Computed values

Compound & Symmetry & Functional & Atomic volume [Å3/atom] \\
\hline
Hf-Ni-Sn compound Hf$_2$Ni$_3$Sn$_2$ & #160 & r2SCAN meta-GGA & 17 \\